DFT results

1. CdZnTe2 (R3m), [1-100], [0001] shear strain component = +4.5%: bond-order (force field) energy relative to the unstrained cell 3.986 meV/atom, shear stress 0.911 GPa
2. Si4C3Ge (Pmm2), (001) biaxial strain, ε = +1%: PET-MAD-S 1.6 (machine-learned potential) energy relative to the unstrained cell 2.319 meV/atom, mean in-plane stress, positive in tension 2.971 GPa
3. wurtzite CdS, +1% strain applied along the [0001] axis: AM05 energy relative to the unstrained cell 0.455 meV/atom, uniaxial stress, positive in tension 0.692 GPa
4. Ga2Te5 (I4/m), -2.4% strain applied along the [001] axis: DFT (PBEsol) energy relative to the unstrained cell 3.449 meV/atom, uniaxial stress, positive in tension -1.531 GPa
5. GeO2 (Ima2), -2% strain applied along the [100] axis: DFT (r2SCAN) energy relative to the unstrained cell 1.043 meV/atom, uniaxial stress, positive in tension -0.806 GPa
6. GeSiC2 (P-4m2), +2.4% (001) biaxial strain, out-of-plane dimension fixed: DFT (r2SCAN) energy relative to the unstrained cell 18.84 meV/atom, mean in-plane stress, positive in tension 10.90 GPa
7. Al4PAs3 (R3m), +2% (0001) biaxial strain, out-of-plane dimension fixed: DFT (r2SCAN) energy relative to the unstrained cell 10.59 meV/atom, mean in-plane stress, positive in tension 3.665 GPa
8. GaAl2BP4 (P3m1), (0001) biaxial strain, ε = +1%: optPBE-vdW energy relative to the unstrained cell 2.228 meV/atom, mean in-plane stress, positive in tension 1.892 GPa
9. MgZn2S3 (P3m1), (0001) biaxial strain, ε = -0.5%: DFT (r2SCAN) energy relative to the unstrained cell 0.505 meV/atom, mean in-plane stress, positive in tension -0.721 GPa
10. wurtz-kesterite Cu2ZnSiS4, (001) biaxial strain, ε = +0.75%: PET-MAD-S 1.6+D3(BJ) (machine-learned potential) energy relative to the unstrained cell 0.947 meV/atom, mean in-plane stress, positive in tension 1.120 GPa
11. Ca2Ti2SnSiO10 (C2), (010) biaxial strain, ε = +0.75%: DFT (r2SCAN) energy relative to the unstrained cell 0.854 meV/atom, mean in-plane stress, positive in tension 1.461 GPa
12. zircon LuVO4, +1% strain applied along the [110] axis: PET-MAD-S 1.6 (machine-learned potential) energy relative to the unstrained cell 0.289 meV/atom, uniaxial stress, positive in tension 0.716 GPa
13. Ga2Se3 (I4_1md), (001) biaxial strain, ε = -1.2%: PET-OMAD-S (machine-learned potential) energy relative to the unstrained cell 1.710 meV/atom, mean in-plane stress, positive in tension -0.839 GPa
14. MnIn (P6/mmm), +2% strain applied along the [11-20] axis: SevenNet-0 (machine-learned potential) energy relative to the unstrained cell 2.105 meV/atom, uniaxial stress, positive in tension 1.694 GPa
15. Cu2ZnSiSe2Te2 (Fmm2), -1% strain applied along the [001] axis: LDA+U energy relative to the unstrained cell 0.362 meV/atom, uniaxial stress, positive in tension -0.491 GPa
16. clausthalite (PbSe), [110], [001] shear strain component = +4.5%: DFT (PBEsol) energy relative to the unstrained cell 2.912 meV/atom, shear stress 0.719 GPa
17. Ti2Ge5C7 (R3m), -1.2% biaxial strain in the (0001) plane: DFT (r2SCAN) energy relative to the unstrained cell 4.847 meV/atom, mean in-plane stress, positive in tension -5.378 GPa
18. K4HClBr2 (P2/m), (001) biaxial strain, ε = +0.75%: PBEsol+D3 energy relative to the unstrained cell -0.004 meV/atom, mean in-plane stress, positive in tension 0.166 GPa
19. Ga2O3 (R3m), (0001) biaxial strain, ε = -1.5%: DFT (r2SCAN) energy relative to the unstrained cell 8.069 meV/atom, mean in-plane stress, positive in tension -8.219 GPa
20. AlB4N5 (I-4), +4.5% biaxial strain in the (001) plane: GFN1-xTB (tight binding) energy relative to the unstrained cell 45.52 meV/atom, mean in-plane stress, positive in tension 22.18 GPa
21. LiIrTe2 (P-3m1), [11-20], [1-100] shear strain component = +4.5%: PET-OMAD-S (machine-learned potential) energy relative to the unstrained cell 5.629 meV/atom, shear stress 1.901 GPa
22. CdBe4S2Se3 (Imm2), -3% strain applied along the [010] axis: DFT (r2SCAN) energy relative to the unstrained cell 6.660 meV/atom, uniaxial stress, positive in tension -4.054 GPa
23. Sc3Co2Ga (P4/mmm), -2.4% strain applied along the [001] axis: DFT (r2SCAN) (remark: doubtful) energy relative to the unstrained cell 3.910 meV/atom
24. Pt2NiAl3 (R3m), (11-20) biaxial strain, ε = -0.5%: SevenNet-l3i5 (machine-learned potential) energy relative to the unstrained cell 0.128 meV/atom, mean in-plane stress, positive in tension -0.253 GPa
25. YScAlN3 (P3m1), +2% axial strain along [0001] at fixed cross-section: PET-OMat-S (machine-learned potential) energy relative to the unstrained cell 5.678 meV/atom, uniaxial stress, positive in tension 7.792 GPa
26. trigonal BaSi2, (11-20) biaxial strain, ε = -1.5%: MACE-MPA-0 (machine-learned potential) energy relative to the unstrained cell 3.188 meV/atom, mean in-plane stress, positive in tension -1.347 GPa
27. HSbS2 (C2/m), +0.8% biaxial strain in the (010) plane: r2SCAN+D3(BJ) energy relative to the unstrained cell 0.335 meV/atom, mean in-plane stress, positive in tension 0.317 GPa
28. Au2Cu2SnSb (I4mm), +2% biaxial strain in the (001) plane: hybrid DFT (HSE06) (remark: doubtful) energy relative to the unstrained cell 4.988 meV/atom
29. Cu2ZnSnS4 (I-4), +1.2% biaxial strain in the (001) plane: PBEsol+D3(BJ) energy relative to the unstrained cell 1.500 meV/atom, mean in-plane stress, positive in tension 1.001 GPa
30. ScGaAl2N4 (R3m), (0001) biaxial strain, ε = +1.5%: SOGGA energy relative to the unstrained cell 6.006 meV/atom, mean in-plane stress, positive in tension 5.573 GPa
31. LiC2HO2 (P-1), +3% strain applied along the [100] axis: DFT (r2SCAN) energy relative to the unstrained cell 1.034 meV/atom, uniaxial stress, positive in tension 1.134 GPa
32. ScGaN2 (R-3m), +1.6% uniaxial strain along [11-20]: SCAN+rVV10 energy relative to the unstrained cell 1.790 meV/atom, uniaxial stress, positive in tension 4.120 GPa